{"formula": "α-cristobalite SiO2(101) with a single-silanol density of 4.9 nm⁻²", "case": "band of the Si-O stretch of OH bonded to Si (mixed with the bend of OH bonded to Si; motion of the slab's own bonds; the lower in wavenumber of 2 such; 2 modes per cell) at the reacting site before the step O-MoOCl3* + H2O → O-MoOCl2(OH)* + HCl (earlier: MoOCl4 binds at O-H and loses Cl as HCl), 1.6 nm² cell", "xc": "GGA-PBEsol", "remark": "not checked against measurements; less sure, as it couples to atoms that were held; rough, from few k-points", "in-plane IR intensity per cell (x + y) [km/mol]": 820}